DFT results

cyclo[C(C(C)(CH₃))CHCHC(CH₂)CHCH]/Ru(10-11) adsorption system by rev-vdW-DF2 -> minimum bond length from adsorbed-species carbon to surface ruthenium 2.13 Å, largest C-C bond length inside the adsorbate 1.51 Å